Computed values

DFT-HSE06 gives a nearest-neighbor Mg$_{\mathrm{Al}}$–V$_{\mathrm{Al}}$ pair in α-aluminum(III) oxide (space group No. 167) (charge-state-specific ground-state geometry) (remark: the pair may not be bound; the supercell may bias an open shell's anisotropy; not checked against measurements) a formation enthalpy change ΔH$_{f}$ of the defect (q = -3, E$_{F}$ = E$_{VBM}$) at -1.5% hydrostatic volumetric strain of 262 meV, a formation enthalpy change ΔH$_{f}$ of the defect (q = -3, E$_{F}$ = E$_{VBM}$) at +1.5% hydrostatic volumetric strain of -278 meV, a change in defect formation energy at -2% biaxial strain in the (001) plane for charge state -3, with the Fermi level at the VBM of 147 meV, a change in defect formation energy at +2% biaxial strain in the (001) plane for charge state -3, with the Fermi level at the VBM of -941 meV, a change in defect formation energy at -1% strain under uniaxial stress along [100] for charge state -3, most favorable orientation, Fermi level at the VBM of 9 meV and a change in defect formation energy at +1% strain under uniaxial stress along [100] for charge state -3, most favorable orientation, Fermi level at the VBM of -177 meV.

DFT-HSE06 gives the point defect N$_{\mathrm{i}}$ in zincblende gallium monoarsenide (charge-state-specific ground-state geometry) a change in defect formation energy at -1.5% volumetric strain under hydrostatic deformation, charge state 0 of 75 meV, a change in defect formation energy at +1.5% volumetric strain under hydrostatic deformation, charge state 0 of -73 meV, a strain-induced change in formation energy of the defect in charge state 0, most favourable orientation, (001) biaxial strain of -2% of -149 meV, a strain-induced change in formation energy of the defect in charge state 0, most favourable orientation, (001) biaxial strain of +2% of -246 meV, a ΔE$_{form}$ (-1% strain, uniaxial stress ∥ [110], q = 0, most stable orientation) of -85 meV and a ΔE$_{form}$ (+1% strain, uniaxial stress ∥ [110], q = 0, most stable orientation) of -59 meV.

DFT-HSE06 predicts that a nearest-neighbor Ge$_{\mathrm{Zr}}$–Sr$_{\mathrm{Zr}}$ pair in monoclinic zirconium(IV) oxide (space group No. 14) (charge-state-specific ground-state geometry) (remark: not checked against measurements) has a formation enthalpy change ΔH$_{f}$ of the defect (q = -2, E$_{F}$ = E$_{VBM}$) at -1.5% hydrostatic volumetric strain of 180 meV, a formation enthalpy change ΔH$_{f}$ of the defect (q = -2, E$_{F}$ = E$_{VBM}$) at +1.5% hydrostatic volumetric strain of -155 meV, a change in defect formation energy at -2% biaxial strain in the (001) plane for charge state -2, with the Fermi level at the VBM of 293 meV, a change in defect formation energy at +2% biaxial strain in the (001) plane for charge state -2, with the Fermi level at the VBM of -271 meV, a change in defect formation energy at -1% strain under uniaxial stress along [100], charge state -2, Fermi level at the VBM of 125 meV and a change in defect formation energy at +1% strain under uniaxial stress along [100], charge state -2, Fermi level at the VBM of -125 meV.

DFT-HSE06 gives a nearest-neighbor Hf$_{\mathrm{In}}$–Mg$_{\mathrm{In}}$ pair in bixbyite diindium trioxide (space group No. 206) (charge-state-specific ground-state geometry) (remark: not checked against measurements) a change in defect formation energy at -1.5% volumetric strain under hydrostatic deformation, charge state 0 of -97 meV, a change in defect formation energy at +1.5% volumetric strain under hydrostatic deformation, charge state 0 of 90 meV, a strain-induced change in formation energy of the defect in charge state 0, most favourable orientation, (001) biaxial strain of -2% of -146 meV, a strain-induced change in formation energy of the defect in charge state 0, most favourable orientation, (001) biaxial strain of +2% of 106 meV, a ΔE$_{form}$ (-1% strain, uniaxial stress ∥ [110], q = 0, most stable orientation) of -29 meV and a ΔE$_{form}$ (+1% strain, uniaxial stress ∥ [110], q = 0, most stable orientation) of 16 meV.

DFT-HSE06 gives Al on La's site next to N on O's site in hexagonal La2O3 (space group P-3m1) (in its lowest form at each charge) (remark: the supercell may bias an open shell's anisotropy; not checked against measurements) a formation enthalpy change ΔH$_{f}$ of the defect (q = +2, E$_{F}$ = E$_{VBM}$) at -1.5% hydrostatic volumetric strain of 2 meV, a formation enthalpy change ΔH$_{f}$ of the defect (q = +2, E$_{F}$ = E$_{VBM}$) at +1.5% hydrostatic volumetric strain of -19 meV, a change in defect formation energy at -2% biaxial strain in the (001) plane for charge state +2, with the Fermi level at the VBM of -211 meV, a change in defect formation energy at +2% biaxial strain in the (001) plane for charge state +2, with the Fermi level at the VBM of 260 meV, a change in defect formation energy at -1% strain under uniaxial stress along [100] for charge state +2, most favorable orientation, Fermi level at the VBM of -13 meV and a change in defect formation energy at +1% strain under uniaxial stress along [100] for charge state +2, most favorable orientation, Fermi level at the VBM of -40 meV.

DFT-HSE06 gives a nearest-neighbor C$_{\mathrm{Si}}$–Zn$_{\mathrm{Si}}$ pair in diamond cubic elemental silicon (space group No. 227) (charge-state-specific ground-state geometry) a formation enthalpy change ΔH$_{f}$ of the defect (q = -2, E$_{F}$ = E$_{VBM}$) at -1.5% hydrostatic volumetric strain of -212 meV, a formation enthalpy change ΔH$_{f}$ of the defect (q = -2, E$_{F}$ = E$_{VBM}$) at +1.5% hydrostatic volumetric strain of 199 meV, a formation energy shift for q = -2 at E$_{F}$ = E$_{V}$ under -2% in-plane biaxial strain on (001), energetically preferred orientation of -563 meV, a formation energy shift for q = -2 at E$_{F}$ = E$_{V}$ under +2% in-plane biaxial strain on (001), energetically preferred orientation of -19 meV, a change in defect formation energy at -1% strain under uniaxial stress along [110] for charge state -2, most favorable orientation, Fermi level at the VBM of -239 meV and a change in defect formation energy at +1% strain under uniaxial stress along [110] for charge state -2, most favorable orientation, Fermi level at the VBM of -10 meV.

DFT-HSE06 gives a nearest-neighbor N$_{\mathrm{O}}$–H$_{\mathrm{i}}$ pair in orthorhombic disilicon dinitride oxide (space group No. 36) (charge-state-specific ground-state geometry) (remark: not checked against measurements) a change in defect formation energy at -1.5% volumetric strain under hydrostatic deformation, charge state 0 of 9 meV, a change in defect formation energy at +1.5% volumetric strain under hydrostatic deformation, charge state 0 of -12 meV, a formation energy at -2% (001) biaxial strain relative to the unstrained crystal, q = 0 of 62 meV, a formation energy at +2% (001) biaxial strain relative to the unstrained crystal, q = 0 of -92 meV, a ΔE^f (q = 0, σ ∥ [100], ε = -1%) of 39 meV and a ΔE^f (q = 0, σ ∥ [100], ε = +1%) of -39 meV.

DFT-HSE06 gives a nearest-neighbor V$_{\mathrm{Ge}}$–F$_{\mathrm{i}}$ pair in α-germanium (charge-state-specific ground-state geometry) (remark: the spin is unsure) a formation enthalpy change ΔH$_{f}$ of the defect (q = -1, E$_{F}$ = E$_{VBM}$) at -1.5% hydrostatic volumetric strain of -20 meV, a formation enthalpy change ΔH$_{f}$ of the defect (q = -1, E$_{F}$ = E$_{VBM}$) at +1.5% hydrostatic volumetric strain of 6 meV, a change in defect formation energy at -1% strain under uniaxial stress along [110] for charge state -1, most favorable orientation, Fermi level at the VBM of -138 meV and a change in defect formation energy at +1% strain under uniaxial stress along [110] for charge state -1, most favorable orientation, Fermi level at the VBM of -87 meV.

DFT-HSE06 gives a nearest-neighbor C$_{\mathrm{O}}$–S$_{\mathrm{O}}$ pair in m-hafnium(IV) oxide (charge-state-specific ground-state geometry) (remark: the supercell may bias an open shell's anisotropy; not checked against measurements) a formation enthalpy change ΔH$_{f}$ of the defect (q = +1, E$_{F}$ = E$_{VBM}$) at -1.5% hydrostatic volumetric strain of 109 meV, a formation enthalpy change ΔH$_{f}$ of the defect (q = +1, E$_{F}$ = E$_{VBM}$) at +1.5% hydrostatic volumetric strain of -145 meV, a change in defect formation energy at -2% biaxial strain in the (001) plane for charge state +1, with the Fermi level at the VBM of 469 meV, a change in defect formation energy at +2% biaxial strain in the (001) plane for charge state +1, with the Fermi level at the VBM of -491 meV, a change in defect formation energy at -1% strain under uniaxial stress along [100], charge state +1, Fermi level at the VBM of 41 meV and a change in defect formation energy at +1% strain under uniaxial stress along [100], charge state +1, Fermi level at the VBM of -55 meV.

DFT-HSE06 predicts that a nearest-neighbor Zn$_{\mathrm{Al}}$–Zr$_{\mathrm{Al}}$ pair in wurtzite aluminium nitride (charge-state-specific ground-state geometry) (remark: not checked against measurements) has a formation enthalpy change ΔH$_{f}$ of the defect (q = +1, E$_{F}$ = E$_{VBM}$) at -1.5% hydrostatic volumetric strain of 246 meV, a formation enthalpy change ΔH$_{f}$ of the defect (q = +1, E$_{F}$ = E$_{VBM}$) at +1.5% hydrostatic volumetric strain of -241 meV, a change in defect formation energy at -2% biaxial strain in the (001) plane for charge state +1, with the Fermi level at the VBM of 514 meV, a change in defect formation energy at +2% biaxial strain in the (001) plane for charge state +1, with the Fermi level at the VBM of -512 meV, a change in defect formation energy at -1% strain under uniaxial stress along [100] for charge state +1, most favorable orientation, Fermi level at the VBM of 84 meV and a change in defect formation energy at +1% strain under uniaxial stress along [100] for charge state +1, most favorable orientation, Fermi level at the VBM of -92 meV.

DFT-HSE06 gives a nearest-neighbor Mg$_{\mathrm{Hf}}$–Sc$_{\mathrm{Hf}}$ pair in hafnium zirconate (space group No. 7) (chemically ordered alloy, most stable configuration at every charge state) (remark: not checked against measurements) a formation enthalpy change ΔH$_{f}$ of the defect (q = -1, E$_{F}$ = E$_{VBM}$) at -1.5% hydrostatic volumetric strain of 59 meV, a formation enthalpy change ΔH$_{f}$ of the defect (q = -1, E$_{F}$ = E$_{VBM}$) at +1.5% hydrostatic volumetric strain of -69 meV, a change in defect formation energy at -2% biaxial strain in the (001) plane for charge state -1, with the Fermi level at the VBM of -111 meV, a change in defect formation energy at +2% biaxial strain in the (001) plane for charge state -1, with the Fermi level at the VBM of 8 meV, a change in defect formation energy at -1% strain under uniaxial stress along [100], charge state -1, Fermi level at the VBM of -78 meV and a change in defect formation energy at +1% strain under uniaxial stress along [100], charge state -1, Fermi level at the VBM of 65 meV.

DFT-HSE06 gives B on Ga's site next to interstitial Ga in wurtzite GaN (space group P63mc) (in its lowest form at each charge) (remark: not checked against measurements) a change in defect formation energy at -1.5% volumetric strain under hydrostatic deformation, charge state 0 of 296 meV, a change in defect formation energy at +1.5% volumetric strain under hydrostatic deformation, charge state 0 of -290 meV, a formation energy at -2% (001) biaxial strain relative to the unstrained crystal, q = 0 of 548 meV, a ΔE$_{form}$ (-1% strain, uniaxial stress ∥ [100], q = 0, most stable orientation) of 56 meV and a ΔE$_{form}$ (+1% strain, uniaxial stress ∥ [100], q = 0, most stable orientation) of -119 meV.

DFT-HSE06 predicts that a nearest-neighbor As$_{\mathrm{Si}}$–Hf$_{\mathrm{Si}}$ pair in α-quartz silicon(IV) oxide (charge-state-specific ground-state geometry) (remark: not checked against measurements) has a formation enthalpy change ΔH$_{f}$ of the defect (q = +1, E$_{F}$ = E$_{VBM}$) at -1.5% hydrostatic volumetric strain of 53 meV, a formation enthalpy change ΔH$_{f}$ of the defect (q = +1, E$_{F}$ = E$_{VBM}$) at +1.5% hydrostatic volumetric strain of -44 meV, a change in defect formation energy at -2% biaxial strain in the (001) plane for charge state +1, with the Fermi level at the VBM of 118 meV, a change in defect formation energy at +2% biaxial strain in the (001) plane for charge state +1, with the Fermi level at the VBM of -77 meV, a change in defect formation energy at -1% strain under uniaxial stress along [100] for charge state +1, most favorable orientation, Fermi level at the VBM of -37 meV and a change in defect formation energy at +1% strain under uniaxial stress along [100] for charge state +1, most favorable orientation, Fermi level at the VBM of -50 meV.

DFT-HSE06 gives a substitutional boron impurity at the carbon site adjacent to a substitutional vanadium impurity at the silicon site in 4H-carborundum (space group No. 186) (charge-state-specific ground-state geometry) (remark: not checked against measurements) a formation enthalpy change ΔH$_{f}$ of the defect (q = -1, E$_{F}$ = E$_{VBM}$) at -1.5% hydrostatic volumetric strain of 182 meV, a formation enthalpy change ΔH$_{f}$ of the defect (q = -1, E$_{F}$ = E$_{VBM}$) at +1.5% hydrostatic volumetric strain of -179 meV, a change in defect formation energy at -2% biaxial strain in the (001) plane for charge state -1, with the Fermi level at the VBM of 511 meV, a change in defect formation energy at +2% biaxial strain in the (001) plane for charge state -1, with the Fermi level at the VBM of -688 meV, a change in defect formation energy at -1% strain under uniaxial stress along [100] for charge state -1, most favorable orientation, Fermi level at the VBM of 36 meV and a change in defect formation energy at +1% strain under uniaxial stress along [100] for charge state -1, most favorable orientation, Fermi level at the VBM of -163 meV.

DFT-HSE06 gives Fe on Ga's site next to Li on Ga's site in β-Ga2O3 (space group C2/m) (in its lowest form at each charge) (remark: the supercell may bias an open shell's anisotropy; not checked against measurements) a formation enthalpy change ΔH$_{f}$ of the defect (q = -2, E$_{F}$ = E$_{VBM}$) at -1.5% hydrostatic volumetric strain of 89 meV, a formation enthalpy change ΔH$_{f}$ of the defect (q = -2, E$_{F}$ = E$_{VBM}$) at +1.5% hydrostatic volumetric strain of -100 meV, a change in defect formation energy at -2% biaxial strain in the (001) plane for charge state -2, with the Fermi level at the VBM of 112 meV, a change in defect formation energy at +2% biaxial strain in the (001) plane for charge state -2, with the Fermi level at the VBM of -399 meV, a change in defect formation energy at -1% strain under uniaxial stress along [100], charge state -2, Fermi level at the VBM of 17 meV and a change in defect formation energy at +1% strain under uniaxial stress along [100], charge state -2, Fermi level at the VBM of -25 meV.

DFT-HSE06 gives the point defect Re$_{\mathrm{Ga}}$ in zincblende gallium monophosphide (space group No. 216) (charge-state-specific ground-state geometry) (remark: a doubtful electronic state; not checked against measurements) a formation enthalpy change ΔH$_{f}$ of the defect (q = +1, E$_{F}$ = E$_{VBM}$) at -1.5% hydrostatic volumetric strain of 5 meV, a formation enthalpy change ΔH$_{f}$ of the defect (q = +1, E$_{F}$ = E$_{VBM}$) at +1.5% hydrostatic volumetric strain of -4 meV, a formation energy shift for q = +1 at E$_{F}$ = E$_{V}$ under -2% in-plane biaxial strain on (001), energetically preferred orientation of 62 meV, a change in defect formation energy at -1% strain under uniaxial stress along [110] for charge state +1, most favorable orientation, Fermi level at the VBM of 56 meV and a change in defect formation energy at +1% strain under uniaxial stress along [110] for charge state +1, most favorable orientation, Fermi level at the VBM of 35 meV.